Simulation summary

H loss from cyclo[C(CH2CH3)CH2CH2CHCHCH]* to the surface, giving cyclo[C(CH2CH3)CH2CHCHCHCH]* + H*, on Mo(321) by optB88-vdW//rev-vdW-DF2 (remark: the same calculation in rev-vdW-DF2 missed its lab check) -> forward activation barrier from the adsorbed reactant 0.51 eV, saddle-point energy with respect to the gaseous reactant -2.33 eV
*HCOOH → *CHOH + *O over Ru(10-15) by RPBE//rev-vdW-DF2 -> forward activation barrier from the adsorbed reactant 0.87 eV, saddle-point energy with respect to the gaseous reactant 0.35 eV
the reaction CH3CHCHCH2* → CH2CHCHCH2* + H* on Ir(111) by optB88-vdW//rev-vdW-DF2 (remark: the same calculation in rev-vdW-DF2 missed its lab check) -> forward activation barrier from the adsorbed reactant 0.67 eV
*CH3CH2CHC → *CH2CH2CHC + *H over Rh(211) by rev-vdW-DF2 (remark: this method missed its lab check) -> forward activation barrier from the adsorbed reactant 0.56 eV
the reaction Nb(CH3NCH2)(N(CH3)2)4* → Nb(N(CH3)2)4* + CH3NCH2* on Si-terminated NbSi2(10-12) by r2SCAN+rVV10//rev-vdW-DF2 (remark: the same calculation in rev-vdW-DF2 missed its lab check; the barrier may be far too high, as the path may not begin at the reactant's lowest pose) -> forward activation barrier from the adsorbed reactant 0.64 eV